Computed values

r2SCAN+U+rVV10 gives the copper manganese bromide CuMn₃Br₈ (space group C2/m) a mean Bader charge (Cu) of 0.86 e, a mean Bader charge (Mn) of 1.35 e and a mean Bader charge (Br) of -0.61 e.

DFT-r2SCAN predicts that the lithium copper nitride Li₈CuN₃ (space group C2/m) has a mean Bader charge (Li) of 0.85 e, a mean Bader charge (Cu) of 0.00 e and a mean Bader charge (N) of -2.26 e.